{"formula": "C3NTi3V", "sg": "I4132", "xc": "r2SCAN", "modulus of rigidity (G) [GPa]": 214, "Young's modulus [GPa]": 514}
{"formula": "CdO2Sr(01-12) surface", "sg": "R-3m", "xc": "r2SCAN", "E_surf [J/m²]": 0.40}
{"formula": "Mg32S6Se25Te(20-21) surface", "sg": "P-6m2", "xc": "PBEsol", "E_surf [J/m²]": 0.64}
{"formula": "C3Ga5Mo6Zn", "sg": "Cmc21", "xc": "r2SCAN", "formation enthalpy [eV per atom]": -0.11}
{"formula": "Br3InSn", "sg": "Pnma", "xc": "r2SCAN", "calculated bandgap [eV]": 1.59}
{"formula": "Se2Te", "sg": "P-3m1", "xc": "r²SCAN+rVV10", "K0 [GPa]": 31}
{"formula": "BBe8Cl3F16(11-21) surface", "sg": "P6/m", "xc": "r2SCAN", "remark": "perhaps lowered by a distortion", "E_surf [J/m²]": 0.21}
{"formula": "B8Hf3KO2Sc2", "sg": "P-6m2", "xc": "r2SCAN", "K0 [GPa]": 189}
{"formula": "F2H6Li3O6Sb", "sg": "R-3m", "xc": "r²SCAN+rVV10", "average volume per atom [Å³/atom]": 8.0}
{"formula": "GeNaSe3Sr3", "sg": "I-43m", "xc": "r2SCAN", "average volume per atom [Å³/atom]": 29.9}
{"formula": "BrCs2N3", "sg": "I4/mmm", "xc": "r²SCAN+rVV10", "formation enthalpy [eV per atom]": -0.85}
{"formula": "ErPt4In", "sg": "F-43m", "xc": "r2SCAN", "A({100})/A_total from the Wulff construction [%]": 22}
{"formula": "paraelectric LiNbO3", "xc": "HSE06", "calculated bandgap [eV]": 3.94, "lab value": "LiNbO3 (trigonal, R3c): band gap = 4.2 eV (single crystal)"}
{"formula": "YTiAl", "sg": "I4/mmm", "xc": "r2SCAN", "average volume per atom [Å³/atom]": 22.8}
{"formula": "Ba4La8O20SnZn3", "sg": "P2", "xc": "r²SCAN+U", "modulus of rigidity (G) [GPa]": 47, "Young's modulus [GPa]": 123}
{"formula": "NaY5W12O32", "sg": "P2/m", "case": "neutral W vacancy", "xc": "r2SCAN", "net magnetic moment of the vacancy supercell relative to the pristine supercell [μ_B]": 0.00}
{"formula": "Hf3Pt(210) surface", "sg": "Pm-3n", "xc": "r2SCAN", "E_surf [J/m²]": 1.98}
{"formula": "Br16H2Mg9O2S24W12", "sg": "C2", "xc": "r2SCAN", "crystallographic density Dx [g/cm³]": 5.16, "E_compound − E_competing phases [meV per atom]": 12, "cohesive energy Ec [eV per atom]": 4.56}
{"formula": "CoPdPt", "sg": "P3m1", "xc": "r2SCAN", "crystallographic density Dx [g/cm³]": 14.27, "E_compound − E_competing phases [meV per atom]": 50, "cohesive energy Ec [eV per atom]": 4.89, "density of states at the Fermi level [per eV per atom]": 0.86}
{"formula": "Bi2K(001) surface", "sg": "P4/nmm", "xc": "r²SCAN+rVV10", "vacuum work function [eV]": 1.94}
{"formula": "Ni9O14", "sg": "P-1", "xc": "r²SCAN+U", "K0 [GPa]": 186}
{"formula": "AsB5N4Zr8", "sg": "P63/mmc", "xc": "PBEsol", "crystallographic density Dx [g/cm³]": 6.89, "E_compound − E_competing phases [meV per atom]": 106, "density of states at the Fermi level [per eV per atom]": 0.25}
{"formula": "chalcopyrite BeSiAs2", "sg": "I-42d", "xc": "r²SCAN+rVV10", "formation enthalpy [eV per atom]": -0.30}
{"formula": "S3Se4Ta21", "sg": "C2/m", "xc": "r2SCAN", "formation enthalpy [eV per atom]": -0.41}
{"formula": "CoMn", "sg": "P4/nmm", "xc": "r2SCAN", "average volume per atom [Å³/atom]": 12.3}
{"formula": "Cr3RuO6", "sg": "C2", "xc": "r2SCAN", "K0 [GPa]": 241}
{"formula": "Ge2S6Sn", "sg": "Fdd2", "xc": "r²SCAN+rVV10", "formation enthalpy [eV per atom]": -0.40}
{"formula": "Ca3CuGa2P3S", "sg": "R3m", "case": "elements: metals", "xc": "r2SCAN", "energy cost of the most favourable interchange of two atoms of different species [eV]": 1.53}
{"formula": "Hf5Sb3", "sg": "I4/mcm", "case": "(101) surface", "xc": "r2SCAN", "E_surf [J/m²]": 1.00}
{"formula": "AuCuInTi(112) surface", "sg": "I-4m2", "xc": "r2SCAN", "remark": "on (112), with the saddle 0.08 eV below the gas", "ΔE‡_diss from H2(g) (r²SCAN) [eV]": 0}
{"formula": "IrO4V", "sg": "Cmcm", "xc": "r²SCAN+U", "calculated lowest direct bandgap [eV]": 0.89}
{"formula": "Ni2In2Al", "sg": "P-3m1", "case": "(01-12) surface, no spin", "xc": "PBEsol", "E_surf [J/m²]": 1.36}